DFT results

Crystal & Theory & Specific interfacial energy [J m-2] \\
\hline
AlSb(110)–MoSi$_2$ interface & r2SCAN & 1.51 \\
Ti on Ga2AsP(110) & r2SCAN & -1.23 \\
CdS(0001)–Zr$_2$Ni interface & r2SCAN & -1.17 \\
InP(100)–Ta$_2$AlC interface & r2SCAN & 0.25 \\
Pt3Pb on O-terminated diamond(001) & r2SCAN & -0.85 \\
AlGaN$_2$(0001)–LaPd$_5$ interface & r2SCAN & 0.98 \\
Si(100)–PtTe interface & r2SCAN & 0.24 \\
ZnO(0001)–Ga interface & r2SCAN & 0.28 \\
diamond(111)–HfSi interface & r2SCAN & 3.86 \\
Be on β-Ga2O3(001) & r2SCAN & -2.95 \\
α-Ga$_2$O$_3$(0001)–YGa$_2$ interface & r2SCAN & -1.75 \\
Si(110)–Lu$_3$Si$_5$ interface, with B segregated at the interface & r2SCAN & 0.67 \\
β-Ga$_2$O$_3$(010)–HfH$_2$ interface & r2SCAN & -2.17 \\
Si(100)–Ni$_3$Si interface, with P segregated at the interface & r2SCAN & 0.67 \\
Si(100)–V$_3$Sn interface & r2SCAN & 0.98 \\
CdSe(0001)–Be interface & r2SCAN & 1.28 \\
RhSi on Si(110), with segregated Ir & r2SCAN & 0.78 \\
ZnO(0001)–ScIr interface & r2SCAN & -2.00 \\
PdCu on CdZnTe2(001) & r2SCAN & 0.32 \\
InP(110)–WGe$_2$ interface & r2SCAN & 1.23 \\
Ta2Ni on Cd2SeTe(001) & r2SCAN & 0.61 \\
Cd$_2$SeTe(001)–VB interface & r2SCAN & 2.11 \\
6H-SiC(000$\bar{1}$)–NiB interface & r2SCAN & 1.29 \\
SiGe(110)–MgIn interface & r2SCAN & 0.52 \\
PtZn on AlGaAs2(001) & r2SCAN & 0.57 \\
Ni2B on GaN(10-10) & r2SCAN & 1.80 \\
Si(100)–Sc$_5$Si$_3$ interface, with Mg segregated at the interface & r2SCAN & 0.80 \\
Si(111)–SrSi interface, with F segregated at the interface & r2SCAN & -1.19 \\
Ni2Si on CdZnTe2(001) & r2SCAN & 1.24 \\
SiGe(110)–RhSn interface & r2SCAN & 0.12 \\
Ge(100)–Ni$_2$In$_3$ interface & r2SCAN & 0.83 \\
InAlAs$_2$(001)–WGe$_2$ interface & r2SCAN & 1.40 \\